MoNICl2 in P-1; r2SCAN+D4; crystallographic density D_x: 3.73 g/cm3; energy above the lowest-energy combination of other phases: 89 meV per atom
CCl2NP in #4; r2SCAN+D4; ΔE_f: -0.13 eV/atom